IrF4 in Fdd2 / DFT-r2SCAN / modulus of rigidity: 19 GPa / Young modulus: 49 GPa